DFT results

Crystal & Symmetry & Method & Distance to the next valence band of its spin [eV] & Distance to the valence top of the other spin [eV] \\
\hline
AcUZrO$_6$ & P$\bar{3}$1c, trigonal & r2SCAN+U & 0.00 & 1.30 \\